{"compound": "MoCoNi2Si5", "space_group": "Imm2", "system": "+2% biaxial strain in the (100) plane, other dimensions held", "method": "r2SCAN", "electronic DOS in a window of about ±0.2 eV centered on the Fermi energy [states/eV per atom]": 0.526, "strain energy per atom [meV atom⁻¹]": 13.40, "⟨σ_∥⟩ (tension positive) [GPa]": 7.847}